Rb3Lu2(PO4)3 [#15] was studied in r²SCAN, where its formation energy from the elements equals -2.87 eV/atom. Hf3CN2 [#164] was studied in r²SCAN, where its formation energy from the elements equals -1.67 eV/atom. TlCaI3 [#63] was studied in r²SCAN+rVV10, where its formation energy from the elements equals -1.41 eV/atom. Within r²SCAN, LaCuSn2 [#63] is found to have a formation energy from the elements of -0.60 eV/atom. SrHgCl [#129] was studied in r²SCAN+rVV10, where its formation energy from the elements equals -1.59 eV/atom. TaFe2 [#227] was studied in r²SCAN, where its formation energy from the elements equals -0.08 eV/atom. In experiments on TaFe2 (P63/mmc), the formation enthalpy is -57.8 kJ/mol, or -0.2 eV/atom. Within r²SCAN, Pt2Ga3 [#164] is found to have a formation energy from the elements of -0.64 eV/atom. MnRhAl2 [P4/mmm] was studied in r²SCAN, where its formation energy from the elements equals -0.68 eV/atom. BaAl2F8 [#12] was studied in r²SCAN, where its formation energy from the elements equals -3.98 eV/atom. lithium metagermanate (Li2GeO3) [#15] was studied in PBE0, where its formation energy from the elements equals -2.03 eV/atom. Within r²SCAN, SrThAs2 [#166] is found to have a formation energy from the elements of -1.62 eV/atom. Within r²SCAN+rVV10, TiSi2O6 [#15] is found to have a formation energy from the elements of -3.10 eV/atom. Within r²SCAN+rVV10, Al2TaO4(PO4) [#82] is found to have a formation energy from the elements of -2.95 eV/atom. Within r²SCAN, B2 LaTl is found to have a formation energy from the elements of -0.54 eV/atom. Within r²SCAN, Ni2Si5P7 [#5] is found to have a formation energy from the elements of -0.30 eV/atom. Hf3PdN [#63] was studied in r²SCAN+rVV10, where its formation energy from the elements equals -1.18 eV/atom.